the reaction Ni(CH3CH(CH3)NCHCHNC(CH3)CH3)(iPr-dad)* → Ni(iPr-dad)* + CH3CH(CH3)NCHCHNC(CH3)CH3* on Ni/Si-terminated NiSi(010) (axes b < a < c) (iPr-dad: 1,4-diisopropyl-1,4-diazabutadiene) was studied in optB88-vdW//rev-vdW-DF2 (remark: this method puts whole depositions too far uphill; the surface itself rearranges), where its reaction energy (each species adsorbed separately) equals -1.77 eV.
Within optB88-vdW//rev-vdW-DF2, the reaction SiClN(CH3)2* → SiN(CH3)2* + Cl* on Sc/Si-terminated ScSi(010) (axes c < a < b) (remark: not checked against measurements) is found to have a reaction energy (each species adsorbed separately) of -1.60 eV.
Si2H6* → SiH3SiH2* + H* on Cl-precovered, Si-terminated Mo3Si(110) (8.9 Cl/nm²) (slab area 1.35 × 10⁻¹⁴ cm² per cell) was studied in optB88-vdW//rev-vdW-DF2 (remark: not checked against measurements; an adsorbed state may be short-lived; the layer rearranges into a higher form than its reference, and a lower one may exist), where its reaction energy (each species adsorbed separately) equals 0.79 eV.
the surface reaction CH3OH_ads → CH2OH_ads + H_ads on Rh(211) with 9.4 × 10¹⁴ cm⁻² of preadsorbed CO (slab area 1.07 × 10⁻¹⁴ cm² per cell) was studied in r2SCAN+rVV10//rev-vdW-DF2 (remark: not checked against measurements; the slab's lower magnetic state isn't used), where its reaction energy (each species adsorbed separately) equals 0.60 eV.
The reaction O-H* + O-Pd(hfac)* → (O)2Pd* + Hhfac (later ligand exchange; following O-H* + Pd(hfac)2 → O-Pd(hfac)* + Hhfac; the grafted Pd is bonded to one O and one OH of the surface) on amorphous SiO2 with a surface OH density of 4.1 nm⁻² (simulation box cross-sectional area: 1.45 nm2) was studied in rev-vdW-DF2//r2SCAN+rVV10 (remark: not checked against measurements; one patch of a glass that a learned potential made), where its reaction energy (to the separated products, at the best site found) equals 2.63 eV.
Within r2SCAN+rVV10//rev-vdW-DF2, the reaction HCl* → Cl* + H* on Si-terminated NiSi2(111) precovered with 9.5 Cl per nm² (1.15 nm² cell) (remark: not checked against measurements; the surface itself rearranges) is found to have a reaction energy (each species adsorbed separately) of -0.17 eV.
The reaction O-H* + O-Zr(OH)3* → (O)2Zr(OH)2* + H2O (condensation; following O-H* + ZrCl4 → O-ZrCl3* + HCl and then O-ZrCl3* + H2O → O-ZrCl2(OH)* + HCl and then O-ZrCl2(OH)* + H2O → O-ZrCl(OH)2* + HCl and then O-ZrCl(OH)2* + H2O → O-Zr(OH)3* + HCl; the grafted Zr is bonded to two O and one OH of the surface) on hydroxylated monoclinic HfO2(-111), with 2.3 terminal OH and 2.3 bridging OH per nm² (1.31 nm² cell) was studied in HSE06-D3(BJ)//r2SCAN+rVV10 (remark: not checked against measurements), where its reaction energy (to the separated products) equals 2.06 eV, its reaction energy (to the separated products, at the best site found) equals 1.81 eV, its reaction energy (to the adsorbed products, before desorption) equals 0.84 eV and its desorption energy of the gaseous product equals 1.22 eV.
the reaction Ru(acac)2(CO)2* + H* → Ru(acac)(CO)2* + Hacac* on Al-terminated RuAl(100) (Hacac: acetylacetone (enol), acac: acetylacetonate) was studied in rev-vdW-DF2 (remark: this method puts whole depositions too far uphill), where its reaction energy (each species adsorbed separately) equals -1.57 eV.